Relaxed structures from a DFT study of these cases:
- C on O's site with added F near the interface of amorphous SiO2 on amorphous InGaZnO4 (model 2)
- C on O's site near the interface of amorphous SiO2 on amorphous InGaZnO4 (model 2)

They can include metastable forms and reference structures, such as a clean host or a free molecule. Learned potentials proposed many of the starting structures, and made any amorphous part.

A periodic cell (Ga20In20O150Si35Zn20), relaxed in r2SCAN:
245
Lattice="11 0 0 0 11 0 0 0 26.7144" pbc="T T T"
O 4.694 3.343 0.023
O 3.68 9.024 0.077
Zn 10.524 3.427 0.317
O 7.217 3.853 0.552
O 6.767 6.922 0.624
Zn 8.441 1.007 0.702
O 6.529 1.343 0.673
O 7.043 9.543 0.804
O 9.832 10.732 0.995
Ga 2.849 10.455 1.08
Zn 0.146 6.145 1.236
Zn 2.766 7.574 1.225
Zn 2.544 3.049 1.368
O 0.912 4.187 1.489
O 9.393 2.429 1.625
O 10.302 8.036 1.577
Zn 0.138 1.128 1.654
O 2.235 1.107 1.748
O 4.049 6.285 1.731
O 1.577 9.261 1.725
O 9.198 5.516 1.769
Zn 5.947 10.859 1.865
In 8.775 9.377 2.246
O 4.26 10.116 2.349
In 5.887 6.796 2.507
In 8.048 3.67 2.657
O 1.453 6.688 2.706
O 3.178 3.499 3.175
Ga 0.655 8.363 3.17
O 7.688 7.89 3.338
O 7.296 10.732 3.322
O 6.535 2.462 3.529
Ga 8.871 6.314 3.509
O 0.502 1.967 3.553
In 0.445 4.075 3.562
O 7.08 5.354 3.573
In 3.114 5.691 3.571
Zn 2.357 1.554 3.711
O 10.317 9.871 3.778
Zn 4.766 2.837 4.131
Ga 3.761 9.874 4.106
O 9.532 4.521 4.287
O 4.818 6.621 4.319
O 10.348 7.304 4.32
Zn 10.412 0.719 4.483
O 2.225 8.85 4.501
O 3.824 0.76 4.556
Ga 7.254 1.12 4.576
Zn 6.873 9.127 4.654
O 1.582 5.021 5.19
O 8.911 1.621 5.254
Ga 5.979 5.46 5.268
O 5.124 9.511 5.323
Ga 9.833 9.147 5.456
O 4.536 4.171 5.606
O 8.145 9.948 5.899
O 0.635 0.297 6.017
O 6.358 1.246 6.237
In 10.864 6.348 6.208
In 9.202 3.432 6.328
Ga 2.799 4.113 6.327
O 7.186 4.351 6.268
O 6.655 6.881 6.337
Ga 2.177 8.571 6.402
O 0.336 9.901 6.425
In 4.481 0.39 6.568
O 2.773 2.28 6.716
O 9.416 7.877 6.67
O 3.595 7.238 6.835
Zn 5.233 8.176 6.911
O 3.061 9.98 7.144
Zn 8.125 0.55 7.277
Ga 1.095 1.627 7.295
Zn 6.373 2.975 7.34
O 9.498 5.256 7.288
O 0.049 3.11 7.409
O 1.12 7.437 7.439
Ga 7.739 5.917 7.487
Ga 8.091 8.805 7.635
O 8.21 2.357 8.023
O 2.47 4.677 8.108
O 6.269 9.087 8.236
Ga 3.165 6.403 8.395
O 4.404 0.752 8.633
O 8.684 10.27 8.564
Zn 3.388 2.691 8.774
O 5.34 3.225 8.908
Zn 0.45 4.505 8.874
O 8.133 7.347 8.866
O 1.697 1.409 9.041
O 7.415 4.96 9.083
O 0.801 9.755 9.121
In 2.749 10.46 9.132
Ga 0.678 7.883 9.406
O 10.779 6.226 9.541
O 4.585 6.085 9.624
Ga 8.699 2.555 9.796
O 2.518 7.499 9.766
Ga 5.789 4.728 9.911
Ga 8.943 5.869 9.924
Zn 10 10.242 9.945
O 9.98 1.268 10.086
In 6.926 8.63 10.256
In 5.362 1.375 10.371
Ga 0.643 1.833 10.525
O 9.429 4.093 10.522
O 3.7 2.575 10.769
O 1.064 3.65 10.784
O 7.367 1.966 11.002
O 0.019 8.607 11.095
O 3.222 10.488 11.124
Ga 3.748 7.018 11.167
O 5.956 10.516 11.188
O 8.197 6.75 11.381
O 8.523 9.533 11.409
Ga 2.739 3.79 11.655
O 5.989 4.61 11.747
O 5.473 7.78 11.696
In 1.438 9.864 12.006
O 0.811 0.918 12.082
Zn 10.594 4.44 12.083
O 3.166 5.536 12.146
In 7.603 0.174 12.338
In 9.645 7.878 12.472
O 2.872 8.162 12.508
In 4.497 9.591 12.547
Zn 7.046 3.224 12.592
In 6.818 6.2 12.843
O 10.865 6.157 12.794
Zn 1.424 7.046 13.299
O 6.266 1.66 13.388
O 2.527 3.382 13.426
O 10.375 3.144 13.669
O 8.092 4.438 13.721
O 0.338 8.822 13.727
In 1.099 1.814 13.926
O 8.186 7.391 13.986
O 2.139 10.681 14.012
O 8.653 10.959 14.04
In 3.448 5.056 14.239
O 5.43 10.381 14.161
O 5.279 6.23 14.388
Si 5.555 0.907 14.654
Si 9.251 3.775 14.682
Si 1.039 9.824 14.816
O 4.128 1.6 15.032
O 2.183 6.483 15.136
O 10.943 10.928 15.293
Si 9.352 10.538 15.391
O 8.511 2.652 15.595
Si 8.152 7.789 15.554
Si 5.296 7.227 15.711
O 4.033 8.224 15.679
O 1.666 2.446 15.761
O 9.977 4.765 15.778
O 9.214 8.968 15.761
O 6.596 8.142 15.853
O 6.421 1.093 16.015
Si 3.211 2.387 16.09
O 1.544 8.945 16.067
O 3.926 3.955 16.167
Si 2.567 7.708 16.154
Si 7.855 1.556 16.583
O 8.47 6.643 16.631
O 8.828 0.291 16.706
O 5.071 6.209 16.953
Si 9.501 5.516 17.134
Si 4.81 4.687 17.385
O 3.29 1.808 17.588
O 6.231 3.99 17.555
O 2.641 7.288 17.701
O 7.768 2.074 18.111
O 10.653 6.21 18.052
O 8.731 4.533 18.153
O 0.839 0.642 18.337
Si 7.482 3.597 18.513
Si 2.124 1.625 18.691
O 4 4.573 18.76
O 1.493 3.039 19.165
O 9.949 9.658 19.224
Si 2.703 7.724 19.251
O 3.114 9.266 19.497
Si 10.948 10.929 19.504
Si 10.93 6.445 19.645
O 2.99 0.929 19.875
O 1.259 7.338 19.851
O 3.813 6.85 20.026
O 7.175 3.718 20.078
Si 3.894 5.258 20.23
O 10.031 1.027 20.297
O 0.093 4.978 20.341
O 9.783 7.323 20.402
Si 1.252 3.86 20.538
Si 2.652 10.473 20.482
Si 9.379 8.882 20.573
O 1.054 10.378 20.568
O 2.596 4.652 20.951
O 7.789 8.925 20.954
O 5.148 4.963 21.157
Si 6.605 4.367 21.432
Si 9.471 0.496 21.733
O 0.977 2.776 21.708
O 7.85 0.434 21.824
O 9.907 9.887 21.801
O 3.276 10.423 21.946
O 7.539 5.567 21.952
Si 7.333 9.917 22.185
O 5.74 9.812 22.28
O 6.467 3.202 22.539
O 10.059 1.442 22.898
Si 4.509 10.606 22.945
Si 0.475 2.202 23.119
O 4.974 1.127 23.208
O 9.716 4.958 23.211
Si 8.368 5.873 23.302
O 9.001 7.373 23.327
Si 5.578 2.536 23.683
O 7.929 9.65 23.687
O 1.422 1.157 23.93
O 4.282 3.457 24.089
O 0.469 3.427 24.177
O 1.018 6.003 24.161
Si 10.84 4.896 24.342
Si 9.006 8.628 24.349
O 4.03 9.979 24.345
O 7.519 5.532 24.612
O 3.285 7.428 24.717
O 10.424 9.192 24.807
O 6.476 2.428 25.039
Si 2.145 6.408 25.255
Si 4.155 8.691 25.294
O 5.74 8.354 25.366
Si 3.598 3.596 25.531
Si 1.433 1.223 25.562
O 2.863 5.007 25.721
O 8.333 8.071 25.762
O 2.579 2.384 25.944
O 10.21 4.986 25.867
O 1.773 10.756 26.166
O 0.107 1.726 26.33
In 8.202 5.592 26.53
O 1.378 7.091 26.523
Si 6.89 8.306 26.487
Si 6.226 2.751 26.617
In 0.172 9.223 26.708

A periodic cell (CFGa20In20O149Si35Zn20, charge +5), relaxed in r2SCAN:
246
Lattice="11 0 0 0 11 0 0 0 26.7144" pbc="T T T"
O 3.612 9.051 0.051
O 7.401 3.843 0.424
Zn 10.705 3.58 0.495
O 6.766 6.808 0.608
O 9.752 10.494 0.614
O 6.41 1.655 0.776
O 6.763 9.357 0.863
Zn 5.805 10.958 0.936
Zn 2.699 7.553 1.036
Ga 2.641 10.501 0.99
O 9.76 7.765 1.199
Zn 10.754 0.842 1.466
Zn 2.516 2.65 1.471
O 3.952 6.271 1.593
O 1.472 9.235 1.697
O 9.835 2.462 1.916
O 1.108 4.106 1.868
O 9.154 5.184 1.906
O 4.184 10.902 1.924
O 1.642 0.969 1.957
In 8.543 9.19 2.099
Zn 10.72 6.439 2.195
In 7.877 3.113 2.386
In 5.75 6.576 2.42
O 3.637 3.349 2.79
O 1.507 6.876 2.756
In 2.786 5.203 2.995
O 7.463 7.556 3.292
In 10.994 3.447 3.528
O 6.718 4.965 3.475
Ga 1.622 8.593 3.47
O 6.689 1.969 3.631
Ga 8.477 5.757 3.597
Ga 4.476 10.356 3.647
O 8.743 10.558 3.627
Zn 1.885 0.902 3.911
Zn 4.872 2.514 3.911
O 3.495 8.831 4.003
O 9.97 6.697 4.088
O 6.159 10.096 4.195
O 9.12 3.922 4.285
O 4.405 6.19 4.317
O 3.727 0.841 4.498
O 0.973 10.052 4.506
Zn 10.189 0.251 4.702
Ga 7.295 0.542 4.657
O 0.385 1.792 4.674
O 1.484 4.695 4.852
Zn 7.103 8.469 4.939
Ga 5.797 5.099 5.188
Ga 3.572 7.455 5.323
O 1.706 7.694 5.393
O 4.457 3.805 5.541
In 0.116 6.254 5.699
O 8.72 0.985 5.857
O 6.564 6.681 6.055
Ga 2.715 4.075 6.154
Ga 1.658 9.506 6.161
O 6.156 1.206 6.293
In 8.976 3.077 6.289
O 7.119 4.195 6.261
In 4.17 0.907 6.566
O 7.174 9.358 6.633
O 10.232 8.076 6.716
F 0.516 0.103 6.831
O 2.563 2.327 6.797
O 9.572 5.289 6.851
O 3.216 10.075 6.919
O 3.977 7.274 7.093
Ga 7.755 5.737 7.245
Zn 6.167 2.939 7.419
Ga 0.932 1.77 7.494
O 10.695 3.04 7.53
Zn 5.819 7.902 7.543
Zn 7.453 0.453 7.616
O 1.98 5.177 7.566
C 10.809 8.712 7.657
O 1.076 8.738 7.817
Ga 8.331 8.913 7.948
O 7.902 2.296 8.227
Zn 10.99 4.772 8.319
O 4.783 3.733 8.424
O 10.068 9.421 8.423
Ga 3.095 6.378 8.467
O 7.888 7.246 8.456
O 4.574 0.84 8.712
Zn 3.341 2.537 8.947
O 7.232 4.962 8.962
In 3.614 9.896 8.986
O 1.635 1.547 9.174
O 5.249 8.675 9.209
O 7.775 10.217 9.192
O 10.437 6.289 9.369
Ga 5.57 4.638 9.846
O 4.355 6.033 9.79
O 2.298 7.414 9.84
Ga 8.593 5.897 9.909
Ga 8.457 2.567 9.963
O 9.881 1.373 10.192
Zn 9.492 10.488 10.305
Ga 0.545 7.317 10.399
Ga 0.568 1.959 10.62
O 9.155 4.184 10.616
In 6.728 8.887 10.688
In 4.972 1.133 10.818
O 3.964 2.943 10.815
O 3.207 10.7 10.802
O 10.994 9.06 10.922
O 1.045 3.736 10.961
O 7.108 1.913 11.139
O 8.132 7.108 11.239
Ga 3.822 7.056 11.292
O 6.055 4.749 11.625
Ga 2.724 3.9 11.748
O 8.406 9.76 11.831
O 5.709 10.481 11.793
In 1.604 10.082 11.906
Zn 10.524 4.599 11.957
O 0.091 6.543 12.106
O 5.452 7.77 12.105
O 0.886 1.059 12.193
O 3.046 5.666 12.329
O 2.88 8.317 12.379
In 9.652 8.207 12.535
Zn 6.908 3.327 12.604
In 7.378 0.351 12.799
In 6.877 6.269 12.835
Zn 1.554 7.09 13.324
In 4.435 9.459 13.334
O 2.679 3.335 13.481
O 8.08 4.607 13.575
O 0.437 8.854 13.649
O 6.09 1.934 13.652
O 10.468 3.627 13.694
O 9.032 0.818 13.876
O 2.487 10.456 13.916
In 0.958 2.126 13.973
O 8.386 7.351 13.973
In 3.508 5.003 14.375
O 5.365 6.076 14.429
O 5.775 10.56 14.475
Si 9.221 4.126 14.655
Si 1.208 9.845 14.714
Si 5.615 1.107 14.986
O 0.181 0.06 15.066
O 2.197 6.52 15.135
O 8.94 9.513 15.132
Si 9.521 0.018 15.167
O 4.095 1.48 15.359
Si 8.25 8.091 15.423
O 4.122 8.164 15.499
O 8.536 2.999 15.56
O 9.814 5.221 15.706
Si 5.389 7.119 15.7
O 6.658 8.078 15.718
O 1.63 2.531 15.812
O 1.629 8.998 16.006
O 6.59 1.391 16.24
O 3.915 3.956 16.249
Si 2.637 7.75 16.15
Si 3.143 2.413 16.261
O 9.124 0.672 16.575
Si 8.076 1.898 16.644
O 8.953 7.415 16.679
O 5.139 6.189 16.982
Si 9.448 5.939 17.125
Si 4.721 4.714 17.519
O 2.8 7.458 17.7
O 3.173 1.921 17.772
O 6.019 3.892 17.913
O 8.282 5.153 17.911
O 8.152 2.501 18.128
O 10.672 6.186 18.137
O 0.726 0.796 18.419
Si 7.503 3.906 18.579
O 3.708 4.798 18.738
Si 1.99 1.764 18.855
O 1.381 3.209 19.235
O 9.79 9.84 19.234
Si 2.711 7.873 19.281
O 3.098 9.419 19.528
Si 10.851 0.039 19.563
Si 10.913 6.575 19.702
O 1.228 7.498 19.772
O 2.802 1.059 20.069
O 3.74 6.981 20.135
O 7.469 3.983 20.175
Si 3.805 5.379 20.26
O 9.727 7.459 20.381
O 10.02 1.138 20.456
O 0.078 5.169 20.501
Si 1.198 4.01 20.624
Si 9.272 8.996 20.557
O 0.936 10.355 20.562
Si 2.529 10.542 20.56
O 5.188 5.012 20.93
O 7.676 9.065 20.891
O 2.583 4.72 21.074
Si 6.611 4.509 21.437
O 0.839 2.86 21.709
Si 9.431 0.543 21.836
O 7.811 0.564 21.9
O 9.799 9.924 21.855
O 7.384 5.739 22.125
O 5.589 10.003 22.115
Si 7.178 10.055 22.091
O 3.072 10.423 22.06
O 6.353 3.316 22.495
Si 4.389 10.719 22.915
O 4.791 1.262 23.113
O 10.112 1.35 23.115
Si 0.498 2.272 23.134
O 9.6 4.955 23.302
Si 8.315 5.956 23.411
O 9.025 7.44 23.371
Si 5.441 2.636 23.613
O 7.68 9.694 23.619
O 1.579 1.315 23.901
O 4.151 3.553 24.076
O 0.887 6.101 24.077
O 0.5 3.497 24.181
Si 8.792 8.738 24.272
Si 10.795 4.926 24.358
O 4.132 10.106 24.392
O 3.144 7.589 24.547
O 7.555 5.699 24.789
O 10.157 9.529 24.758
O 6.372 2.43 24.946
Si 2.045 6.542 25.106
Si 4.069 8.744 25.235
Zn 9.907 0.316 25.431
O 5.593 8.206 25.352
Si 1.541 1.394 25.515
Si 3.594 3.818 25.553
O 2.769 5.186 25.674
O 8.199 8.245 25.719
O 10.301 4.957 25.932
O 0.035 1.764 26.116
O 2.578 2.564 26.112
O 1.835 10.933 26.11
O 1.314 7.261 26.38
Si 6.753 8.164 26.438
Si 6.239 2.899 26.494
O 4.8 3.688 26.625
In 8.396 5.648 26.65
In 0.002 8.87 26.683

A periodic cell (CFGa20In20O149Si35Zn20, charge +5), relaxed in r2SCAN:
246
Lattice="11 0 0 0 11 0 0 0 26.7144" pbc="T T T"
O 6.875 1.344 0.089
O 3.482 9.082 0.14
O 7.187 3.825 0.468
Zn 10.673 3.555 0.552
O 6.596 6.831 0.631
O 9.554 10.551 0.729
O 6.687 9.422 0.798
Zn 5.737 0.057 0.889
Zn 2.596 7.599 1.147
Ga 2.476 10.537 1.081
O 9.753 7.931 1.298
Zn 2.36 2.655 1.466
O 3.7 6.18 1.708
O 4.118 0.057 1.863
O 1.028 4.148 1.949
O 8.974 5.356 1.91
O 1.446 9.178 1.866
Zn 10.496 0.667 2
O 9.71 2.509 2.003
O 1.492 0.946 2.095
In 8.4 9.315 2.116
Zn 10.713 6.604 2.234
In 5.539 6.673 2.407
In 7.911 3.502 2.499
O 3.307 3.103 3.076
In 2.696 5.175 3.245
O 7.201 7.826 3.239
Ga 8.264 6.272 3.422
O 1.33 6.859 3.357
O 8.997 10.889 3.382
O 6.677 2.172 3.469
O 6.726 5.143 3.477
In 0.053 3.228 3.575
Ga 1.532 8.675 3.629
Ga 4.543 10.42 3.562
O 6.359 10.354 3.707
Zn 2.274 1.392 3.937
Zn 4.897 2.574 4.111
O 9.748 7.025 4.076
O 3.363 8.99 4.061
O 4.493 6.443 4.313
Ga 7.435 0.757 4.443
O 9.486 4.185 4.478
O 3.935 0.782 4.65
O 0.583 1.629 4.73
Zn 10.258 0.168 4.845
O 0.688 9.67 4.945
O 1.5 4.56 4.983
Zn 6.956 8.772 4.994
Ga 5.826 5.27 5.216
O 4.453 4.008 5.45
In 10.731 5.796 5.358
Ga 4.104 7.884 5.409
O 8.839 1.33 5.596
O 6.683 6.786 6.013
O 5.267 9.184 6.061
O 8.101 9.821 6.139
O 6.3 1.185 6.182
Ga 2.795 4.053 6.295
O 7.091 4.26 6.251
In 9.032 3.235 6.407
In 4.564 0.203 6.626
O 0.886 7.126 6.619
Ga 1.309 9.868 6.627
O 2.729 2.256 6.804
O 9.779 7.748 6.799
O 9.481 5.253 7.041
O 3.938 7.018 7.017
F 0.19 0.322 7.077
C 10.986 7.882 7.118
Zn 7.909 0.502 7.323
Zn 6.207 2.845 7.278
Ga 7.696 5.81 7.303
O 2.907 10.086 7.319
Ga 1.094 1.908 7.552
O 10.81 3.119 7.588
Zn 5.685 7.864 7.634
Ga 8.504 8.864 7.617
O 2.129 4.887 7.861
O 0.326 8.879 7.881
O 7.994 2.3 8.175
Zn 0.142 4.859 8.329
O 4.95 3.688 8.371
O 7.566 7.51 8.395
Ga 3.059 6.356 8.461
O 4.655 0.685 8.743
Zn 3.518 2.433 8.789
O 8.285 10.147 8.91
O 7.292 5.062 9.012
O 1.77 1.466 9.212
O 5.213 8.687 9.302
In 3.542 9.847 9.307
O 10.43 6.349 9.35
O 2.28 7.641 9.581
Ga 5.587 4.612 9.836
O 4.324 6.002 9.793
Ga 8.569 2.547 9.912
Ga 8.701 5.783 9.998
O 9.998 1.385 10.116
Ga 0.584 7.441 10.272
Zn 9.652 10.505 10.255
In 6.938 8.796 10.485
Ga 0.661 2.001 10.58
O 9.272 4.128 10.644
O 4.095 2.99 10.71
In 5.159 1.208 10.777
O 0.068 9.171 10.797
O 1.144 3.766 10.921
O 7.237 1.946 11.099
O 3.386 10.763 11.143
O 8.227 7.07 11.224
Ga 4.012 7.018 11.322
O 6.114 4.778 11.604
O 5.941 10.468 11.553
Ga 2.842 3.901 11.677
O 8.515 9.731 11.722
Zn 10.676 4.646 11.945
O 0.186 6.617 11.997
In 1.575 10.145 11.951
O 5.577 7.802 12.05
O 0.869 1.103 12.175
O 2.93 8.304 12.215
O 3.123 5.666 12.299
In 9.706 8.192 12.514
Zn 6.978 3.339 12.574
In 7.457 0.302 12.733
In 6.918 6.286 12.853
In 4.465 9.608 12.98
Zn 1.657 7.109 13.238
O 2.74 3.324 13.406
O 6.05 1.915 13.493
O 8.099 4.609 13.574
O 0.49 8.882 13.57
O 10.521 3.692 13.665
O 9.079 0.76 13.832
In 0.991 2.167 13.928
O 2.519 10.436 13.903
O 8.458 7.321 13.96
O 5.751 10.562 14.295
In 3.531 4.991 14.35
O 5.367 6.101 14.391
Si 9.256 4.13 14.637
Si 1.244 9.837 14.704
Si 5.593 1.1 14.851
O 0.214 0.048 15.052
O 2.214 6.521 15.065
O 9.006 9.463 15.103
Si 9.56 10.978 15.142
O 4.096 1.477 15.311
Si 8.284 8.058 15.415
O 8.606 2.936 15.476
O 4.126 8.153 15.557
O 9.808 5.192 15.733
Si 5.394 7.132 15.681
O 6.686 8.069 15.663
O 1.637 2.569 15.756
O 1.607 8.956 15.979
O 6.611 1.365 16.071
Si 2.64 7.725 16.13
Si 3.143 2.405 16.226
O 3.921 3.94 16.2
O 9.114 0.622 16.535
Si 8.077 1.859 16.552
O 8.949 7.38 16.691
O 5.19 6.154 16.945
Si 9.386 5.888 17.153
Si 4.692 4.709 17.486
O 3.102 1.911 17.731
O 2.724 7.409 17.681
O 8.159 5.104 17.843
O 5.923 3.811 17.928
O 8.095 2.455 18.032
O 10.555 6.062 18.231
O 0.659 0.766 18.402
Si 7.432 3.833 18.533
O 3.602 4.847 18.633
Si 1.923 1.743 18.829
Si 2.591 7.878 19.244
O 9.746 9.755 19.24
O 1.318 3.177 19.26
Si 10.764 0.008 19.546
O 2.991 9.422 19.474
O 1.094 7.55 19.71
Si 10.85 6.535 19.765
O 2.77 1.048 20.021
O 7.448 3.854 20.134
O 3.575 6.986 20.141
Si 3.765 5.394 20.164
O 9.861 1.103 20.359
O 9.659 7.404 20.453
Si 2.462 10.547 20.528
O 0.158 5.172 20.601
O 5.263 5.169 20.618
Si 9.205 8.956 20.59
O 0.866 10.403 20.579
Si 1.234 3.959 20.674
O 7.608 8.992 20.945
O 2.676 4.608 21.051
Si 6.497 4.436 21.305
Si 9.287 0.555 21.777
O 0.909 2.819 21.781
O 9.714 9.946 21.839
O 7.663 0.5 21.879
O 3.039 10.421 22.01
O 7.3 5.536 22.134
O 5.888 3.251 22.217
Si 7.119 9.973 22.165
O 5.526 9.848 22.268
O 9.912 1.489 22.952
Si 4.295 10.602 22.97
Si 0.349 2.219 23.145
O 4.767 1.11 23.292
O 8.822 7.364 23.333
O 9.525 4.917 23.356
Si 8.197 5.864 23.41
Si 5.25 2.614 23.521
O 7.68 9.665 23.683
O 1.249 1.149 24.011
O 3.905 3.379 24.107
O 0.398 3.427 24.229
O 0.831 5.995 24.268
Si 8.777 8.65 24.294
Si 10.693 4.849 24.432
O 3.832 9.974 24.395
O 6.375 2.746 24.71
O 10.184 9.264 24.739
O 7.397 5.601 24.772
O 3.069 7.393 24.819
Si 3.92 8.681 25.326
Si 1.95 6.359 25.366
O 5.481 8.26 25.38
Si 1.084 1.243 25.611
Si 3.389 3.523 25.61
O 8.116 8.108 25.738
O 2.677 4.95 25.873
O 10.135 4.88 25.991
O 10.66 1.803 26.216
O 2.282 2.354 26.179
Si 6.258 2.818 26.31
O 1.401 10.796 26.293
Si 6.663 8.188 26.435
Zn 8.831 1.002 26.453
O 4.653 3.136 26.628
In 8.237 5.655 26.603
O 1.191 7.117 26.615
In 10.89 8.994 26.611

A periodic cell (CFGa20In20O149Si35Zn20, charge +5), relaxed in HSE06:
246
Lattice="11 0 0 0 11 0 0 0 26.7144" pbc="T T T"
O 7.353 3.545 0.483
Zn 10.776 3.595 0.484
O 9.78 10.552 0.547
O 5.615 1.616 0.628
O 6.787 6.745 0.615
O 6.767 9.309 0.821
Zn 5.696 10.831 0.799
Zn 2.69 7.595 0.986
Ga 2.658 10.517 0.977
O 9.774 7.86 1.297
Zn 10.809 0.882 1.401
Zn 2.598 2.691 1.442
O 3.938 6.354 1.635
O 1.483 9.255 1.671
O 1.7 1.012 1.925
O 9.894 2.492 1.917
O 1.122 4.151 1.881
O 9.049 5.191 1.878
O 4.18 10.686 1.972
In 8.514 9.246 2.093
Zn 10.691 6.446 2.176
In 5.742 6.595 2.429
In 7.985 3.182 2.498
O 3.66 3.426 2.783
O 1.483 6.9 2.761
In 2.78 5.253 3
O 7.43 7.592 3.297
Ga 1.641 8.612 3.447
O 6.705 1.964 3.547
In 0.046 3.449 3.539
O 6.716 5.003 3.507
Ga 8.436 5.842 3.566
O 8.738 10.602 3.596
Ga 4.488 10.331 3.701
Zn 1.911 0.887 3.877
Zn 4.887 2.529 3.865
O 9.954 6.696 4.064
O 3.477 8.84 4.096
O 9.161 3.933 4.278
O 4.4 6.198 4.344
O 6.171 10.112 4.252
O 3.754 0.862 4.484
O 0.984 10.048 4.497
Ga 7.297 0.575 4.634
O 0.419 1.785 4.639
Zn 10.193 0.271 4.689
O 1.488 4.714 4.863
Zn 7.096 8.49 4.976
Ga 5.797 5.116 5.214
Ga 3.553 7.437 5.362
O 1.694 7.681 5.416
O 4.469 3.817 5.555
In 0.102 6.281 5.662
O 8.717 1.028 5.818
O 6.576 6.69 6.073
Ga 1.677 9.507 6.147
Ga 2.724 4.08 6.155
O 6.154 1.239 6.286
In 8.985 3.089 6.286
O 7.144 4.209 6.274
In 4.173 0.943 6.554
O 10.25 8.098 6.721
O 7.221 9.386 6.667
F 0.519 0.123 6.827
O 2.57 2.337 6.803
O 9.599 5.317 6.831
O 3.217 10.116 6.915
O 3.978 7.284 7.125
Ga 7.787 5.75 7.25
Zn 6.2 2.95 7.448
Ga 0.939 1.78 7.501
O 10.703 3.052 7.497
Zn 7.445 0.438 7.601
O 2.018 5.152 7.592
Zn 5.839 7.883 7.584
C 10.828 8.722 7.661
O 1.091 8.763 7.808
Ga 8.352 8.909 7.987
O 7.92 2.271 8.244
Zn 0.02 4.791 8.28
O 4.817 3.726 8.475
Ga 3.104 6.37 8.491
O 7.884 7.246 8.461
O 10.091 9.396 8.451
O 4.589 0.855 8.71
Zn 3.351 2.548 8.972
O 7.261 4.963 8.96
In 3.65 9.925 8.959
O 1.625 1.59 9.181
O 5.264 8.704 9.22
O 7.791 10.203 9.222
O 10.426 6.25 9.397
O 4.392 6.062 9.796
Ga 5.607 4.671 9.852
Ga 8.602 5.866 9.943
O 2.272 7.339 9.872
Ga 8.46 2.534 9.987
O 9.892 1.359 10.23
Zn 9.489 10.476 10.339
Ga 0.528 7.286 10.427
Ga 0.579 1.946 10.65
O 9.126 4.154 10.662
In 6.723 8.885 10.711
In 4.968 1.117 10.82
O 3.186 10.685 10.764
O 3.933 2.892 10.858
O 1.042 3.713 11.025
O 10.998 9.035 10.955
O 7.103 1.886 11.157
Ga 3.822 7.037 11.313
O 8.127 7.091 11.253
O 6.071 4.742 11.632
Ga 2.724 3.878 11.789
O 5.69 10.475 11.805
O 8.391 9.738 11.857
In 1.617 10.067 11.904
Zn 10.512 4.573 11.988
O 0.073 6.527 12.131
O 5.455 7.761 12.12
O 0.908 1.041 12.217
O 3.065 5.645 12.348
O 2.887 8.306 12.384
Zn 6.907 3.311 12.616
In 9.645 8.193 12.553
In 7.362 0.33 12.815
In 6.878 6.257 12.849
Zn 1.546 7.087 13.335
In 4.434 9.438 13.343
O 2.671 3.347 13.528
O 8.073 4.592 13.604
O 6.105 1.912 13.68
O 10.45 3.586 13.722
O 0.431 8.832 13.664
O 9.005 0.772 13.902
O 2.484 10.424 13.912
In 0.963 2.119 13.99
O 8.373 7.351 13.984
In 3.51 5.007 14.399
O 5.367 6.069 14.442
O 5.764 10.539 14.475
Si 9.208 4.096 14.678
Si 1.204 9.827 14.714
Si 5.622 1.079 15.002
O 0.177 0.039 15.065
O 2.206 6.519 15.145
O 8.952 9.485 15.179
Si 9.521 10.991 15.188
O 4.108 1.464 15.376
Si 8.246 8.071 15.443
O 4.128 8.153 15.503
O 8.516 2.978 15.584
O 9.817 5.187 15.719
Si 5.391 7.108 15.712
O 6.657 8.065 15.741
O 1.642 2.48 15.829
O 1.638 8.991 16.007
Si 2.645 7.749 16.154
O 6.598 1.338 16.257
Si 3.154 2.395 16.273
O 3.913 3.942 16.256
O 9.139 0.658 16.591
Si 8.073 1.866 16.66
O 8.939 7.375 16.689
O 5.134 6.173 16.985
Si 9.451 5.91 17.133
Si 4.721 4.699 17.521
O 2.813 7.461 17.701
O 3.196 1.92 17.788
O 6.022 3.883 17.907
O 8.299 5.116 17.922
O 8.136 2.468 18.142
O 10.677 6.178 18.132
O 0.753 0.795 18.431
Si 7.501 3.88 18.579
O 3.71 4.794 18.738
Si 2.014 1.761 18.867
O 1.399 3.203 19.243
O 9.815 9.854 19.23
Si 2.724 7.872 19.278
O 3.118 9.413 19.526
Si 10.883 0.038 19.57
Si 10.922 6.58 19.69
O 1.239 7.496 19.758
O 2.82 1.05 20.079
O 3.746 6.978 20.134
O 7.461 3.969 20.171
Si 3.802 5.378 20.255
O 9.743 7.471 20.364
O 10.067 1.134 20.476
O 0.082 5.176 20.488
Si 9.295 9.006 20.543
Si 1.199 4.02 20.616
O 0.962 10.341 20.561
Si 2.552 10.531 20.561
O 5.176 4.995 20.923
O 7.701 9.092 20.862
O 2.576 4.733 21.07
Si 6.597 4.493 21.424
O 0.824 2.885 21.706
Si 9.481 0.532 21.849
O 7.868 0.574 21.92
O 9.824 9.913 21.852
O 5.623 10.078 22.039
O 7.352 5.734 22.107
Si 7.209 10.075 22.067
O 3.093 10.401 22.059
O 6.348 3.299 22.474
Si 4.422 10.731 22.882
O 4.75 1.285 23.1
O 10.17 1.324 23.142
Si 0.521 2.308 23.138
O 9.535 4.929 23.318
Si 8.263 5.941 23.402
O 8.984 7.413 23.365
Si 5.409 2.656 23.589
O 7.672 9.67 23.594
O 1.643 1.4 23.89
O 4.127 3.603 24.006
O 0.783 6.156 24.069
O 0.482 3.54 24.17
Si 8.779 8.719 24.259
O 4.256 10.075 24.346
Si 10.737 4.944 24.361
O 3.088 7.652 24.464
O 10.145 9.504 24.741
O 7.475 5.671 24.763
O 6.319 2.461 24.93
Si 1.981 6.625 25.037
Si 4.087 8.726 25.184
Zn 9.991 0.341 25.341
O 5.575 8.101 25.359
Si 1.635 1.483 25.503
Si 3.597 3.952 25.474
O 2.725 5.282 25.579
O 8.201 8.214 25.703
O 10.226 4.94 25.93
O 2 0.046 26.076
O 0.116 1.792 26.099
O 2.623 2.695 26.091
O 1.287 7.324 26.338
Si 6.764 8.086 26.419
Si 6.049 2.861 26.481
O 4.833 3.969 26.504
In 8.234 5.392 26.609
In 10.939 8.87 26.684
O 3.618 9.058 26.696
